{"formula": "BiSbSeTe2", "sg": "P2/m", "xc": "LDA (VWN)", "remark": "doubtful: it includes the strain energy of another functional's geometry", "energy of mixing from Sb2SeTe2 and Bi2SeTe2 in the R-3m structure [meV/atom]": 2.286}